crystal  symmetry  case  theory  remark  result
bare β-Si3N4 (0001) surface  -  C atom (bonded to 2 H, N and C; C-N 1.46 Å, C-C 1.53 Å; one of 3 alike) of intact adsorbed Zr(NEtMe)4, at a coverage of 0.67/nm²  PBEsol ΔSCF on r2SCAN+rVV10 geometries  not checked against measurements; the surface is metastable, as it has a lower form; partly dissociated, with a bond stretched by over 18%  ΔBE C 1s vs. C bonded to 2 H, N and C in Zr(NEtMe)4(g) 0.58 eV
monoclinic HfO2  P21/c, no. 14  Ag at the Hf position, charge 0, spin 1/2, about C1 symmetry, nucleus: Hf with 7 O at 2.04 to 2.25 Å, 3.48 Å from the atom with the most spin  HSE06  the isotropic part lacks core polarization  ¹⁷⁷Hf A-tensor eigenvalue of smallest magnitude -4.81 MHz; intermediate-magnitude principal value of the ¹⁷⁷Hf hyperfine tensor -5.70 MHz; ¹⁷⁷Hf A-tensor eigenvalue of largest magnitude -5.97 MHz
OH/H-terminated Si(100)-(2×1) (one of each per dimer, all OH on the same side of the dimer row)  -  Si atom (in a molecule with no bond to the surface; bonded to O and 3 C) of intact adsorbed SiMe3(OEt), at a coverage of 0.85/nm²  PBEsol ΔSCF on r2SCAN+rVV10 geometries  its lab check passed, but had no case like this; the surface is metastable, as it has a lower form  Si 2p3/2 core ionization energy (relative to the vacuum level of the surface with no adsorbate, calibrated using one experimental peak) 106.19 eV; Si 2p3/2 CLS relative to the substrate component 2.48 eV
amorphous InZnO_x (In/Zn = 1/5)  -  O atom (bonded to 4 Zn; 1.67 Å from the defect) at interstitial H (charge +1; as a hydroxyl; nearest metals Zn at 2.3 Å, Zn at 2.4 Å, Zn at 2.5 Å, Zn at 2.5 Å and Zn at 2.8 Å)  HSE06 on r2SCAN geometries  such values missed their lab check; a learned potential made the glass  nuclear quadrupole coupling constant C_Q of ¹⁷O 2.90 MHz
reaction Zr(N(CH3)2)3(Cp)* → Zr(cyclo[CCHCHCHCH])(N(CH3)2)3* + H* on Al-terminated D023-ZrAl3(110)  -  -  harmonic transition-state theory on RPBE//rev-vdW-DF2  the reactant is unbound in this method, so this means little  log₁₀ of the forward rate constant k_f (s⁻¹) at 200 °C 6.5; log₁₀ of the forward rate constant k_f (s⁻¹) at 300 °C 7.8; log₁₀ of the forward rate constant k_f (s⁻¹) at 400 °C 8.7
pristine (001) facet of C54-type TiSi2  -  surface Ti atom (bonded to 7 Si, and to 5 C of the adsorbate; 0.5 Å above the adsorbate-free surface's top heavy atom) beside reacted HfCp(NMe2)3 (split into C6H18HfN3 (on Si and Ti) and C5H5 (on Ti)), at a coverage of 0.64/nm²  PBEsol ΔSCF on r2SCAN+rVV10 geometries  its lab check passed, but had no case like this; the thin slab distorts; the surface is metastable, as it has a lower form; other products may be lower  Ti 2p3/2 CLS relative to the substrate component 0.80 eV
N dangling bond back-bonded to two Si with H added, near the interface of Si3N4 with the polar faces of GaN  -  3.3 Å into amorphous Si3N4 from interface 1 (Ga face, (0001), of GaN)  HISS  one site in one model; shallow levels aren't counted; a lower structure may be missing; a form with H as a separate proton is probably lower  charge state stable throughout the band gap of GaN 0.00 e
Cl-terminated Si0.5Ge0.5(100)-(2×1) surface with one Cl per dimer atom  -  etch step Cl2(g) → 2 Cl (together on the site's own Si), with the surface's Ge-Si (the named bond) and Si-Cl parted, and Ge-Cl formed (the first reaction of Cl2 near the Si-Ge back bond of (*Ge)(*Si)SiCl2; once the site has reacted with 1 Cl2), 1.22 nm^2 surface supercell  HSE06-D3(BJ)//r2SCAN+rVV10  r2SCAN+rVV10 missed its lab check on barriers; a higher saddle may lie on the way; another bond may react more easily; includes the strain of a crowded layer; one random arrangement of the alloy  activation energy from the adsorbed state 0.90 eV; apparent activation barrier relative to the separated reactants 0.68 eV; activation barrier in the reverse direction 2.84 eV; highest overall barrier between any state and a later state on the energy profile 0.90 eV
dangling bond of C3≡Si• type near the SiO2/4H-SiC(1-100) interface  -  0.2 Å into the 4H-SiC from interface 1, total charge 0, reaction: Si• + H2O → Si-OH + H  LC-ωPBE  one path at one site in one model; not checked against measurements  initial-state energy relative to the isolated neutral dangling bond and gas-phase H2O -0.17 eV; apparent activation energy relative to the separated neutral dangling bond and gas-phase H2O 1.28 eV
NiAl  Pm-3m, no. 221  In diffusing by the vacancy mechanism, starting from In_Ni + V_Ni, lowest-energy pair with In moved to the Al site  RPBE on r2SCAN geometries  not checked against measurements; the host rearranges differently round the pair and the lone vacancy  impurity–vacancy binding energy (positive if attractive) 0.37 eV
third transition state in the aqueous cleavage of the Si-O bond of Si(OH)2-O in the ring Si(OH)2O(SiH2O)3 (a cluster model of SiO2) by H2PO4⁻  -  3 further explicit waters, etchant at 1 mol/L, associative path; at this point: Si-O breaks  ωB97M-V/SMD//B3LYP-D4  -  Si-O WBO (bond to leaving group) 0.22; net atomic charge of the silicon centre from intrinsic atomic orbitals 1.89 e; leaving O atom charge (IAO) -0.86 e
non-crystalline HfO2 layer over a non-crystalline In2O3 underlayer  -  O atom (bonded to 2 Hf at 2.06 to 2.13 Å and 1 La at 2.24 Å; bonded to the added La; 2.8 Å into the amorphous HfO2 from the interface) at an O vacancy with 2 La in place of 2 Hf beside it (charge 0; 1.6 Å into the amorphous HfO2 from the interface) in a stack  HSE06 ΔSCF  atoms' shifts narrowly missed their lab check; one small model of the interface; includes a wider rearrangement of the stack  O 1s BE shift vs. the same atom without the defect -0.27 eV